Simulation summary

compound  space group  case  measured  method  remark  electron effective mass [electron masses]
Ga3P2N  Cc  +3% uniaxial strain parallel to [100]  -  PBEsol  -  0.11
manganese tin molybdenum oxide Mn2SnMoO7  Cm  under biaxial strain of -1% in the (001) plane  -  LDA  doubtful: the gap is so narrow that the bands may be inverted  1.54
W2Mo2Se3Te5  P3m1  +2% uniaxial strain along [0001], other dimensions held  -  optB88-vdW  -  0.47
barium tin titanium oxide Ba3SnTi2O9  P4/mmm  -1.6% uniaxial strain parallel to [001]  -  PBE  -  0.67
SbAsTa2O8  P1  -  -  GLLB-SC  -  1.77
ordered Ge0.75Si0.25O2  R-3  -0.8% uniaxial strain parallel to [1-100]  -  PBEsol  -  0.21
ordered W0.25Mo0.75S2  P-6m2  ε = +1.5% along [11-20], all other strain components zero  -  LDA  doubtful  0.63
calcium nitride hydride  P-6m2  P = 6 GPa  -  PBEsol  doubtful  3.84
GeSc2Se2Te2  I-4m2  under biaxial strain of +2% in the (001) plane  -  PBE  -  0.52
Ga2InBN4  P3m1  P = 8 GPa  -  r2SCAN  -  0.22
scandium tantalate  Cmc2_1  P = 5 GPa  -  r2SCAN  doubtful  1.92
potassium magnesium antimonide KMgSb  P4/nmm  under biaxial strain of -1.5% in the (110) plane  -  PBEsol  -  0.28
potassium scandium hafnium oxide KScHf2O6  Amm2  -  -  PBE  doubtful  2.11
strontium aluminum niobate  P4/mmm  -  -  LAK  doubtful  0.44
La2YLuO6  P3m1  -  -  PBE  -  1.09
NaIO2H2  Cmcm  cell parameters taken from NaIO2F2  -  LDA  -  0.70
CaK2H2Br2  P4/mmm  -  -  PBE+D3  -  0.81
potassium copper oxide KCuO  I4/mmm  -  -  PBE  -  0.59
rutile SnO2  P42/mnm  +1.5% biaxial strain in the (110) plane  unstrained SnO2 (P42/mnm): electron mass 0.3 m_e (density-of-states)  WC  -  0.16
Si2N2O  Cmc21  -1.6% biaxial strain in the (001) plane  -  PBEsol+D3(BJ)  -  0.46
α-silicon nitride  P31c  (0001)-plane biaxial strain: +1%, cell clamped out of plane  Si3N4 (amorphous): electron mass 0.5 m_e (film, approximate value)  GFN1-xTB (tight binding)  -  0.87
ordered CdS0.5Se0.5  Cm  strained +3% in shear between [100] and [010]  -  GLLB-SC  -  0.13
GaInSSe  P-6m2  -  -  rSCAN  -  0.16
Zn7S6Se  Imm2  under biaxial strain of -1% in the (001) plane  -  r2SCAN  -  0.19
AlGa5P2As4  R3  P = 2 GPa  -  PBEsol+D3  -  0.13
hafnium zirconium tin nitride Hf2ZrSn3N8  P1  -  -  PBE  -  0.28
InGa4AlP6  P3m1  -  -  PBE  -  0.19
monoclinic ZrO2  P21/c  -  -  PBE  -  1.68
SnSi4C5  I-4m2  +0.75% biaxial strain in the (100) plane  -  PBE  -  0.30
GeSi3O8  C2  -2% biaxial strain in the (001) plane  -  RPBE  -  0.78
disodium tellurite  Pma2  +0.75% uniaxial strain parallel to [100]  -  PBEsol  -  0.98
Li2W2O7  P-1  +2% biaxial strain in the (001) plane, other dimensions held  -  r2SCAN  -  3.62